DFT results

| Crystal | Case | Functional | Remark | Gallium 2p core-level binding energy minus its mean value in the film without defects [eV] |
|---|---|---|---|---|
| amorphous InGaZnO4 of low density (4.75 g/cm³) | Ga atom (neighbours O at 1.85, 1.91 and 1.96 Å; H at 1.54 Å; nearest metal Zn at 3.19 Å; 1.54 Å from the defect) at interstitial H (charge -1; as H on metal; nearest metals Ga at 1.5 Å, Ga at 3.6 Å, Ga at 3.6 Å and Zn at 3.9 Å) | r2SCAN ΔSCF | not checked against measurements; a learned potential made the glass; usually not the lowest form at this charge; without the cell's charged background, about 0.2 eV higher per unit of positive charge | -0.10 |